Calculated properties

crystal & symmetry & case & method & result & experimental value \\
\hline
CdZn3S4 & P-4m2 & on the lattice of CdZn3Se4 & HSE06 & wavenumber of the lowest-lying optical phonon at the Brillouin zone centre (negative if imaginary) 59.37 cm^-1 & - \\
orthorhombic YScSi$_{2}$ & Amm2 & lattice parameters set to YScGe$_{2}$ values & r2SCAN & wavenumber of the lowest-lying optical phonon at the Brillouin zone centre (negative if imaginary) 167.0 cm^-1 & - \\
Zn2Cd2SSe2Te & Amm2 & - & r2SCAN & wavenumber of the lowest-lying optical phonon at the Brillouin zone centre (negative if imaginary) 37.71 cm^-1 & - \\
rhombohedral Rb$_{3}$YBr$_{6}$ & R$\bar{3}$ & - & SevenNet-0 (machine-learned potential) & wavenumber of the lowest-lying optical phonon at the Brillouin zone centre (negative if imaginary) 21.98 cm^-1 & - \\
cubic CuGeBi & F$\bar{4}$3m & - & PET-OMat-S (machine-learned potential) & wavenumber of the lowest-lying optical phonon at the Brillouin zone centre (negative if imaginary) 63.65 cm^-1 & - \\
tetragonal B$_{2}$PAs & P$\bar{4}$m2 & under an applied pressure of 12 GPa & r2SCAN & wavenumber of the lowest-lying optical phonon at the Brillouin zone centre (negative if imaginary) 260.1 cm^-1; average lattice thermal conductivity at 300 K 567.7 W m⁻¹ K⁻¹; basal-plane (⊥ c) lattice thermal conductivity at T = 300 K 608.9 W m⁻¹ K⁻¹; c-axis phonon thermal conductivity κ$_{ph}$ at T = 300 K 485.5 W m⁻¹ K⁻¹; lattice thermal conductivity (κ$_{xx}$ + κ$_{yy}$ + κ$_{zz}$)/3 at 300 K with one isotope per element 622.4 W m⁻¹ K⁻¹ & - \\
cubic CaAgRhH$_{6}$ & F$\bar{4}$3m & - & PBEsol & wavenumber of the lowest-lying optical phonon at the Brillouin zone centre (negative if imaginary) -132.8 cm^-1; mean electronic dielectric constant ε$_{∞}$ 5.955; orientationally averaged refractive index in the long-wavelength limit 2.440; birefringence Δn (n$_{e}$ − n$_{o}$) 0.000 & - \\
TiAl3-type TaPt$_{3}$ & - & - & EAM (force field) & wavenumber of the lowest-lying optical phonon at the Brillouin zone centre (negative if imaginary) 81.51 cm^-1 & - \\
ZrAlSe & P4/nmm & - & HSE06 & wavenumber of the lowest-lying optical phonon at the Brillouin zone centre (negative if imaginary) 103.8 cm^-1 & - \\
cubic V$_{2}$MoCr & Fm$\bar{3}$m & -0.75% uniaxial strain parallel to [110] & HSE06 & wavenumber of the lowest-lying optical phonon at the Brillouin zone centre (negative if imaginary) 241.7 cm^-1 & - \\
trigonal RbKAu$_{2}$Se$_{2}$ & P$\bar{3}$m1 & - & r2SCAN & wavenumber of the lowest-lying optical phonon at the Brillouin zone centre (negative if imaginary) 33.13 cm^-1 & - \\
triclinic LuMoO$_{4}$Cl & P$\bar{1}$ & - & PBEsol & wavenumber of the lowest-lying optical phonon at the Brillouin zone centre (negative if imaginary) 60.07 cm^-1 & - \\
BeTe & P42/mnm & - & r2SCAN+D4 & wavenumber of the lowest-lying optical phonon at the Brillouin zone centre (negative if imaginary) 21.22 cm^-1; mean electronic dielectric constant ε$_{∞}$ 6.551; orientationally averaged refractive index in the long-wavelength limit 2.559; birefringence Δn (n$_{e}$ − n$_{o}$) -0.049 & BeTe (F-43m): refractive index 2.65 (at 589 nm); BeTe (zinc blende, F-43m): electronic permittivity 7 (298 K, infrared reflection) \\
trigonal CdHg$_{5}$Te$_{6}$ & P3m1 & -0.8% uniaxial strain parallel to [0001] & PBEsol & wavenumber of the lowest-lying optical phonon at the Brillouin zone centre (negative if imaginary) 14.74 cm^-1 & - \\
zinc blende GaN & - & +0.75% uniaxial strain parallel to [111] & r2SCAN & wavenumber of the lowest-lying optical phonon at the Brillouin zone centre (negative if imaginary) 539.2 cm^-1; average lattice thermal conductivity at 300 K 213.8 W m⁻¹ K⁻¹; basal-plane (⊥ c) lattice thermal conductivity at T = 300 K 215.8 W m⁻¹ K⁻¹; c-axis phonon thermal conductivity κ$_{ph}$ at T = 300 K 209.8 W m⁻¹ K⁻¹; lattice thermal conductivity (κ$_{xx}$ + κ$_{yy}$ + κ$_{zz}$)/3 at 300 K with one isotope per element 305.3 W m⁻¹ K⁻¹ & GaN (P63mc): thermal conductivity 2 W/(cm K), or 200 W/(m K) (single crystal, 1e+18 carriers per cm³, in the basal plane, 298 K, n-type, laser flash); unstrained GaN (P63mc): thermal conductivity 200 W/(m K) (along c); unstrained GaN (phase not stated): thermal conductivity 2.1 W/(cm K) (298 K, high-quality single crystal) \\
orthorhombic PbHgS$_{2}$ & Pmn2$_{1}$ & under an applied pressure of 1 GPa & PBEsol & wavenumber of the lowest-lying optical phonon at the Brillouin zone centre (negative if imaginary) 11.68 cm^-1 & - \\